First-principles data

rev-vdW-DF2 gives the reaction Ru(C6H6)(chd)* → Ru(C6H6)* + chd* on Ru(10-15) precovered with 11.8 H per nm² (1.69 nm² cell, chd: 1,3-cyclohexadiene) (remark: this method missed its lab check on clean surfaces' barriers; DFT didn't follow the whole path) an energy of the transition state relative to the gas-phase reactant of -2.28 eV and an energy of the transition state less that on the clean surface, both relative to the gas of 1.45 eV.

RPBE//rev-vdW-DF2 predicts that the reaction Al(iPr-amd)I2* → AlI2* + iPr-amd* on Al/Cu-terminated θ-CuAl2(101) (iPr-amd: N,N'-diisopropylacetamidinate) has an energy of the transition state relative to the gas-phase reactant of 0.96 eV.

RPBE//rev-vdW-DF2 predicts that the Rh(211) surface step NH3(a) → NH2(a) + H(a) (1.7 MeCp/nm² preadsorbed) (1.78 nm² surface supercell) (remark: the layer has a lower arrangement that the search missed; any barrier to entering the layer is left out) has an energy of the transition state relative to the gas-phase reactant of 0.82 eV.

rev-vdW-DF2 predicts that the reaction MoCp2Cl2* → MoCp2Cl* + Cl* on Mo(110) precovered with 11.4 Si per nm² (1.75 nm² surface supercell) (remark: this method missed its lab check on clean surfaces' barriers) has an energy of the transition state relative to the gas-phase reactant of -0.94 eV.

RPBE//rev-vdW-DF2 predicts that (CH3)2NNH2* → N(CH3)2* + NH2* on Ir(111) precovered with 7.8 Cl atoms/nm² (1.03 nm² surface supercell) (remark: the barrier may be too high, as the path starts above the reactants' lowest state; the saddle has no imaginary mode on a rigid slab; the layer rearranges into a higher form than its reference, and a lower one may exist; the search may have missed a lower arrangement of the layer; any barrier to entering the layer is left out) has an energy of the transition state relative to the gas-phase reactant of 2.23 eV.

rev-vdW-DF2 gives the reaction Ti(N(CH3)2)3(Cp)* → Ti(CH3NCH2)(N(CH3)2)2(Cp)* + H* on Si/Ti-terminated C54-TiSi2(131) (axes a < b < c) (remark: this method missed its lab check; the barrier may be too low, as DFT didn't follow the whole path) an energy of the transition state relative to the gas-phase reactant of -1.06 eV.

RPBE//rev-vdW-DF2 predicts that the reaction Ni(tmeda)Cl2* → NiCl2* + tmeda* on Al/Ni-terminated NiAl(110) precovered with 5.5 C2H5 per nm² (1.64 nm² cell, tmeda: tetramethylethylenediamine) (remark: the layer has a lower arrangement that the search missed; the search may have missed a lower arrangement of the layer; any barrier to entering the layer is left out; DFT didn't follow the whole path; may be bound too weakly, as this method favours another spin) has an energy of the transition state relative to the gas-phase reactant of 2.02 eV.

RPBE//rev-vdW-DF2 gives the elementary step tmeda* → CH3N(CH3)CH2CHN(CH3)CH3* + H* on the Co/Si-terminated (110) surface of CoSi2 (tmeda: tetramethylethylenediamine) an energy of the transition state relative to the gas-phase reactant of 1.05 eV.

RPBE//rev-vdW-DF2 gives the reaction AlH(CH3)2* → Al(CH3)2* + H* on Al-terminated γ-TiAl(110) precovered with 7.3 I per nm² (1.37 nm² cell) (remark: the layer has a lower arrangement that the search missed; the surface itself rearranges; counts from the reactant's rearranged layer; the search may have missed a lower arrangement of the layer; may include a further rebuilding of the surface; the barrier may be too low, as DFT didn't follow the whole path; any barrier to entering the layer is left out) an energy of the transition state relative to the gas-phase reactant of 0.20 eV.

RPBE//rev-vdW-DF2 gives the reaction Ru(dmbd)(CO)3* → Ru(CH3C(CH2)C(CH2)CH2)(CO)3* + H* on Al-terminated RuAl(100) precovered with 1.9 CH3CH(CH2)CH3 per nm² (1.61 nm² cell, dmbd: 2,3-dimethylbutadiene) (remark: any barrier to entering the layer is left out; DFT didn't follow the whole path) an energy of the transition state relative to the gas-phase reactant of 2.34 eV.

optB88-vdW//rev-vdW-DF2 predicts that the reaction SiH3CH3* → CH3* + SiH3* on Ni-terminated δ-Ni2Si(100) (axes b < a < c) precovered with 2.9 CH2CHCH2 per nm² (1.05 nm² cell) (remark: the same calculation in rev-vdW-DF2 missed its lab check on clean surfaces' barriers; the barrier may be too high, as the path starts above the reactants' lowest state; the layer rearranges into a higher form than its reference, and a lower one may exist; an earlier saddle may be higher) has an energy of the transition state relative to the gas-phase reactant of 0.04 eV.

optB88-vdW//rev-vdW-DF2 gives the decomposition of SiH3Cl* to SiH2Cl* + H* over Co/Si-terminated CoSi(100) in the presence of preadsorbed atomic chlorine (8.5 atoms/nm²) (1.17 nm² surface supercell) (remark: the same calculation in rev-vdW-DF2 missed its lab check on clean surfaces' barriers; the surface itself rearranges) an energy of the transition state relative to the gas-phase reactant of 0.82 eV.